Calculations on MnTiSiO5 in P-1 with HSE06, on the structure from r²SCAN+U yield an electronic permittivity of 3.96.

Calculations on Be2MgS3 in Imm2 with HSE06 yield a calculated least direct gap of 4.14 eV, a density of 2.29 g/cm³ and an energy above competing phases of 62 meV/atom.

Calculations on MnNi2Cl6 in P-3m1 (temperature: 300) with r²SCAN+U+rVV10 yield a share of the heat-carrying phonons' scattering that is by four-phonon collisions at 300 K by the Boltzmann equation in r2SCAN+U of 8.0 % and a free path beyond which half of the heat is carried at 300 K by the Boltzmann equation in r2SCAN+U of 18.0 nm.

Calculations on CuBS2 in Pca21 (wavelength: 355, thickness: 2000, diameter: 80, bias: 5, gap: HSE06, bands: semilocal) with HSE06, without spin-orbit coupling yield a calculated band gap in the photodiode of 3.10 eV.

With r²SCAN with independent particles and HSE06's gap, we obtain for Mg3As2I12 in P-3 a Abbe number of 9.9, a spread of the onset of absorption between polarisations of 0.03 eV, an electronic permittivity by independent particles of 4.43, a limiting solar efficiency of a film 500 nm thick of 2.1 % and an absorption coefficient at 589 nm of 0.00 per μm.

With r²SCAN+rVV10, we obtain for GeAsTe3 in R3m a magnetic moment of 0.00 μB/atom.

With DD-RSH-CAM with spin-orbit coupling, we obtain for ZnB4S7 in C2 a calculated excess of the least direct gap over the band gap by DD-RSH-CAM of 0.17 eV.

With r2SCAN, we obtain for SnIr2Sb4Te in Pnnm a density of 9.08 g/cm³, an energy above competing phases of 1 meV/atom and a cohesive energy of 4.16 eV/atom.

Calculations on SnZnNaSb in P21 with r2SCAN yield a formation energy of -0.26 eV/atom.

Calculations on alpha-Al2O3 in R-3c with HSE06 yield a calculated band gap of 8.10 eV. In the lab, it shows a band gap of 8.7 eV (hR10, ceramic, >99% purity).

Calculations on ordered W0.5Mo0.5Se2(10-15) in P-6m2 with r²SCAN+rVV10 (remark: may be polar) yield a surface energy of 1.10 J/m2.

Calculations on Hg3Ba5 in P63/mcm (wavelength: 555, thickness: 10) with r2SCAN yield a least plasma energy over polarisations of 0.93 eV, a ratio of the second-greatest to the greatest of the three principal plasma energies of 0.65, a reflectance at 555 nm of 61 %, a plasmonic quality −ε1/ε2 at 555 nm of 0.95, a lightness L* of 81 and a redness a* of -1.

With r²SCAN+rVV10, we obtain for InGeTe2(10-1) in P21/c (remark: perhaps lowered by a distortion) a surface energy of 0.27 J/m2.

With r2SCAN, we obtain for LiTbMgWN4 in Pc a largest coupling of a shear thickness vibration of 69.5 %.

With r2SCAN, we obtain for Li2La2Y4Ga in I4/mmm a volume of 29.0 Å³/atom.

With r2SCAN, we obtain for HfSr2O4 in P42/ncm an electronic permittivity of 3.76, a lowest optical vibration at Γ of 44 cm⁻¹ and a highest vibration at Γ, with the longitudinal shift of 822 cm⁻¹.

Calculations on ordered GeSe0.75S0.25 in R3m with r²SCAN+rVV10 yield a formation energy of -0.19 eV/atom.

Calculations on W3Ta in Immm with r2SCAN yield a root-mean-square Fermi velocity of 8.87 10⁵ m/s, a plasma frequency along a of 6.55 eV, a plasma frequency along b of 6.53 eV and a plasma frequency along c of 6.33 eV.

With r2SCAN, we obtain for V2Ba2TlCsO8(110) in P21 a surface energy of 0.38 J/m2.

With r2SCAN, we obtain for BeZrY2B5 in P-6m2 a calculated band gap of 0.00 eV.

With r2SCAN, we obtain for Nb2Mg3O8(010) in C2/m a surface energy of 0.88 J/m2.

Calculations on GaIn3LiP3TeS in Imm2 (temperature: 300) with Boltzmann equation in PET-MAD, on a structure that the potential relaxed and DFT didn't yield a mean lattice thermal conductivity at 300 K by the Boltzmann equation in a learned potential of 13.06 W/(m K), a lattice thermal conductivity in its best direction at 300 K by the Boltzmann equation in a learned potential of 18.01 W/(m K), a lattice thermal conductivity in its worst direction at 300 K by the Boltzmann equation in a learned potential of 4.03 W/(m K), a ratio of the best direction's lattice thermal conductivity to the worst's at 300 K by the Boltzmann equation in a learned potential of 4.47, a mean lattice thermal conductivity with one isotope of each element at 300 K by the Boltzmann equation in a learned potential of 13.57 W/(m K) and a mean width of the phonons, as a share of their frequency, at 300 K by the Boltzmann equation in a learned potential of 0.68 %.

With r2SCAN, we obtain for AlMo2Ge3 in C2 a shear modulus of 116 GPa and a Young's modulus of 286 GPa.

Calculations on K8CsBr(10-14) in R3m with r²SCAN+rVV10 yield a surface energy of 0.15 J/m2.